First-principles data

IrRhZn4Si2, film, in (11-20) orientation,, about 8 Å thick, with Ru for the outermost Ir by r²SCAN => electronic DOS in a window of about ±0.2 eV centered on the Fermi energy 0.478 states/eV per atom
ordered InTa0.5Nb0.5N2 (No. 187), substitutional C impurity at the N site (C_{N}) (next to 3 In and 3 Nb), 25% C by WC => electronic DOS in a window of about ±0.4 eV centered on the Fermi energy 0.370 states/eV per atom
CaMgIn (No. 62), (001) slab, 13.1 Å film by AM05 => work function φ 2.4 eV
monoclinic CoGeO3, (001) slab, 9.9 Å film by HSE => VBM depth below vacuum 7.3 eV
La2PdNiCu (P21/m) by r²SCAN => mean atomic volume 22 Å3/atom
IrPS3Se (No. 12) by LDA (remark: doubtful: it includes the strain energy of another functional's geometry) => formation enthalpy -0.4 eV per atom
Ru2B3 (No. 194), substitutional Br impurity at the B site (Br_{B}) (6-fold site), 1 in 24 by PET-MAD-S 1.6 (machine-learned potential) => substitution energy E_sub 6.3 eV
ordered HfTa1.5Nb0.5C3 (No. 2), neutral Ta on the Hf site (Ta_{Hf}), 24-atom cell by MS-B86bl => electronic DOS in a window of about ±0.4 eV centered on the Fermi energy 0.293 states/eV per atom
Sn2Ge3S2Se3 (Cm), neutral Ge-on-Se antisite (site 3 of 3), 30-atom cell by GGA-PBEsol => mean outward displacement of first-shell atoms from the defect site -0.122 Å, largest displacement of a host atom 0.185 Å
Hf2MoPtSi2 (Pmc21) by GGA-PBEsol => mean atomic volume 16 Å3/atom
ZrCrGe (P31m), neutral Zr vacancy, 27-atom cell by LDA => electronic DOS in a window of about ±0.4 eV centered on the Fermi energy 0.773 states/eV per atom, spin polarization near the Fermi level -9.41 %, total magnetic moment per cell 19.05 μ_B, highest spin magnetic moment among all atomic sites 2.720 μ_B
V4AgTe8 (F-43m), (001) surface, 16.3 Å film by PBEsol+DMFT => largest long-lived d-shell local moment in the paramagnetic state 1.939 μ_B, maximum short-time (τ = 0) d-shell moment 2.523 μ_B
Mg2Si (No. 189), (10-10) slab, 6.1 Å film by r²SCAN (remark: doubtful) => electronic DOS in a window of about ±0.2 eV centered on the Fermi energy 0.540 states/eV per atom
Mg2Ni3Si Laves phase, neutral N at an interstitial site (N_{i}), 24-atom cell, from the pure elements by PET-OMat-S (machine-learned potential) => formation energy E_f 0.9 eV
ordered ZnAl0.5In0.5NO (No. 7) by N12-SX (remark: doubtful: it includes the strain energy of another functional's geometry) => ZnAlNO–ZnInNO mixing energy (Pca21 endmembers as reference) 33.72 meV/atom
FeCo4Pd5PtCu (No. 6) by MACE-MPA-0 (machine-learned potential) => mean atomic volume 14 Å3/atom